We ran SevenNet-0 (machine-learned potential) on Fe2 Ru2 V3 [#166] and found that its Hill-averaged shear modulus GH is 41.90 GPa, its E_VRH is 118.1 GPa, its single-crystal elastic constant C11 is 305.5 GPa, its single-crystal elastic constant C12 is 181.8 GPa, its single-crystal elastic constant C13 is 170.2 GPa and its single-crystal elastic constant C33 is 293.2 GPa.

When ordered RbTe0.5Se0.5S2 [#1] is calculated with GGA-PBEsol, the Hill-averaged shear modulus GH is 6.93 GPa, the E_VRH is 18.20 GPa, the frequency of the highest optical mode at Γ in the computed cell is 465.6 1/cm, the mixing enthalpy with respect to P1 RbSeS2 and P1 RbTeS2 is -18.46 meV atom⁻¹, the νH is 0.314 and the isotropic aggregate VP is 2.719 km s⁻¹.

When Mg3V2O8 [R-3m] is calculated with GGA-PBEsol, the Hill-averaged shear modulus GH is 64.98 GPa, the E_VRH is 165.0 GPa, the single-crystal elastic constant C11 is 197.4 GPa, the single-crystal elastic constant C12 is 67.84 GPa, the single-crystal elastic constant C13 is 81.12 GPa and the single-crystal elastic constant C33 is 222.1 GPa.

We ran MACE-MPA-0 (machine-learned potential) on Sn4Ge10SiC [P1] and found that its Hill-averaged shear modulus GH is 26.99 GPa, its E_VRH is 70.70 GPa, its frequency of the highest optical mode at Γ in the computed cell is 462.7 1/cm, its mixing enthalpy with respect to Cm Sn2Ge5Si and Cm Sn2Ge5C is 5.871 meV atom⁻¹, its νH is 0.309 and its Vickers hardness (empirical model) is 4.076 GPa.

We ran SevenNet-l3i5 (machine-learned potential) on Pd1 Rh2 Se4 [#227] and found that its Hill-averaged shear modulus GH is 12.50 GPa, its E_VRH is 35.69 GPa, its single-crystal elastic constant C11 is 93.21 GPa, its single-crystal elastic constant C12 is 77.52 GPa, its single-crystal elastic constant C44 is 17.07 GPa and its νH is 0.428.

We ran rVV10 on SnHfSe3 [P21/m] and found that its Hill-averaged shear modulus GH is 14.62 GPa, its E_VRH is 38.07 GPa and its νH is 0.302.

When ordered Cd0.2Zn0.8Se0.8Te0.2 [#119] is calculated with PET-OMAD-S (machine-learned potential), the Hill-averaged shear modulus GH is 23.39 GPa, the E_VRH is 61.71 GPa, the single-crystal elastic constant C11 is 94.89 GPa, the single-crystal elastic constant C12 is 28.01 GPa, the single-crystal elastic constant C13 is 47.31 GPa and the single-crystal elastic constant C33 is 76.43 GPa.

When ordered Hf0.75Zr0.25O2 [#121] is calculated with r²SCAN, the Hill-averaged shear modulus GH is 67.11 GPa, the E_VRH is 181.2 GPa, the mixing enthalpy with respect to P42/nmc HfO2 and P42/nmc ZrO2 is 0.847 meV atom⁻¹ and the νH is 0.350.

When ordered Ta0.5Nb0.5AsSe [#15] is calculated with PET-OMat-S (machine-learned potential), the Hill-averaged shear modulus GH is 56.90 GPa, the E_VRH is 145.1 GPa, the frequency of the highest optical mode at Γ in the computed cell is 286.4 1/cm, the νH is 0.275, the isotropic aggregate VP is 4.659 km s⁻¹ and the polycrystalline transverse sound velocity is 2.597 km s⁻¹.

When Cu2 Mn1 S4 Si1 [#121] is calculated with HSE, the Hill-averaged shear modulus GH is 30.06 GPa, the E_VRH is 79.61 GPa, the single-crystal elastic constant C11 is 105.0 GPa, the single-crystal elastic constant C12 is 67.96 GPa, the single-crystal elastic constant C13 is 60.40 GPa and the single-crystal elastic constant C33 is 94.07 GPa.

When antiperovskite Ba3SnO is calculated with AM05, the Hill-averaged shear modulus GH is 27.64 GPa, the E_VRH is 67.46 GPa, the single-crystal elastic constant C11 is 75.07 GPa, the single-crystal elastic constant C12 is 22.80 GPa, the single-crystal elastic constant C44 is 28.69 GPa and the νH is 0.221.

When ordered CdS0.8Se0.2 [#82] is calculated with PET-MAD-S 1.6 (machine-learned potential), the Hill-averaged shear modulus GH is 14.62 GPa, the E_VRH is 40.48 GPa, the single-crystal elastic constant C11 is 73.89 GPa, the single-crystal elastic constant C12 is 47.81 GPa, the single-crystal elastic constant C13 is 53.22 GPa and the single-crystal elastic constant C33 is 68.08 GPa.

When BaSrAu2Sn2 [Imm2] is calculated with PET-MAD-S 1.6 (machine-learned potential), the Hill-averaged shear modulus GH is 22.34 GPa, the E_VRH is 57.56 GPa, the frequency of the highest optical mode at Γ in the computed cell is 158.2 1/cm, the νH is 0.288, the isotropic aggregate VP is 3.097 km s⁻¹ and the polycrystalline transverse sound velocity is 1.689 km s⁻¹.

When Be1 Cd1 Hg1 Te3 [#8] is calculated with PET-MAD-S 1.6 (machine-learned potential), the Hill-averaged shear modulus GH is 18.96 GPa, the E_VRH is 49.67 GPa, the νH is 0.309, the isotropic aggregate VP is 3.276 km s⁻¹, the polycrystalline transverse sound velocity is 1.721 km s⁻¹ and the θD from the mean sound velocity is 183.5 K.

We ran MACE-MPA-0 (machine-learned potential) on ordered Hf2.5Zr0.5ZnO [#38] and found that its Hill-averaged shear modulus GH is 66.23 GPa, its E_VRH is 175.0 GPa, its frequency of the highest optical mode at Γ in the computed cell is 366.5 1/cm, its mixing enthalpy with respect to Cmcm Zr3ZnO and Cmcm Hf3ZnO is -8.035 meV atom⁻¹, its νH is 0.321 and its isotropic aggregate VP is 4.657 km s⁻¹.

When Fe1 Ni6 Pt2 [#12] is calculated with EAM (force field), the Hill-averaged shear modulus GH is 59.90 GPa, the E_VRH is 162.0 GPa, the νH is 0.352, the isotropic aggregate VP is 4.534 km s⁻¹, the polycrystalline transverse sound velocity is 2.166 km s⁻¹ and the θD from the mean sound velocity is 321.0 K.